Computed values

## TiV₂Tc₃ (Cmmm, No. 65)
DFT (r2SCAN) results
shear elastic modulus: 112 GPa
modulus of elasticity in tension: 291 GPa

## AlGeTe (P-3m1, No. 164)
r²SCAN+D4 results
shear elastic modulus: 20 GPa
modulus of elasticity in tension: 48 GPa